First-principles data

Task: estimate the DD-PBE0 on HSE06 geometries result for Si substituting for In neighboring N substituting for O in bixbyite indium oxide (Ia-3) (charge +1, spin 1/2, on the In site with 6 O at a mean 2.19 Å, about C1 symmetry, nucleus: In with 1 N at 2.12 Å and 4 O at 2.17 to 2.22 Å, 2.12 Å from the atom with the most spin) (remark: this charge is never the stable one; the sign means little, as η is near 1).
Answer: ¹¹⁵In nuclear quadrupole coupling constant 305 MHz

Q: What does DD-PBE0 on HSE06 geometries give for Zn on Ga's site in InGaZnO4 (P2/m) (Ga and Zn ordered in rows, charge +1, spin 1, about Cs symmetry, nucleus: In with 6 O at 2.15 to 2.23 Å, 4.66 Å from the atom with the most spin)?
A: The ¹¹⁵In nuclear quadrupole coupling constant is 180 MHz and the Voronoi atomic spin population ρ is -0.001 electrons.